amorphous InGaZnO4 of low density (5.53 g/cm³), O atom (bonded to 1 In and 3 Ga; 3.56 Å from the defect) at interstitial H (charge -1; as a hydroxyl; nearest metals Zn at 2.4 Å, In at 2.5 Å, In at 2.5 Å, In at 2.6 Å and Ga at 2.9 Å) / r2SCAN (remark: such values missed their lab check; a learned potential made the glass; it may ionize in a larger cell; metals trap two of the electrons, and in HSE06 such forms are almost never as stable as charge +1) / quadrupole coupling C_Q of ¹⁷O 3.85 MHz / field-gradient asymmetry η 0.45